Simulation summary

When a surface O atom (bonded to Si, and to Hf of the adsorbate; 0.8 Å below the adsorbate-free surface's top heavy atom) beside reacted HfCl4 (split into Cl3Hf (on O) and Cl (on Si)) on dried amorphous SiO2 substrate with exposed, strained silicon sites and 1.4 × 10¹⁴ free OH groups per cm² (coverage 0.69 per nm²) is calculated with r2SCAN ΔSCF on r2SCAN+rVV10 geometries (remark: its lab check passed, but had no case like this; one small patch, and a learned potential made the glass; the surface is metastable, as it has a lower form; other products may be lower), the binding energy Eb of the oxygen 1s level with respect to the vacuum level of the surface without adsorbates (calibrated to one measured line) is 537.52 eV, the ΔBE(O 1s) vs. the substrate peak is -0.64 eV, the O 1s CLS in the initial-state approximation, relative to the substrate peak is 0.04 eV and the final-state contribution to the O 1s core-level shift relative to the substrate peak is -0.68 eV.